formula, case, theory, net intrinsic atomic orbital charge of the outer-sphere water molecules [e]
aqueous [In(C7H5O2)(H2O)5]²⁺, "pentagonal bipyramidal, singlet, ligand bound by 2 carboxyl O; ligand, in any protonation state: benzoate", ωB97M-V/SMD//B3LYP-D4 with 12 explicit outer waters, 0.63